HSE06 gives Cs4IF3 [Pm-3m] a calculated band gap of 5.4 eV.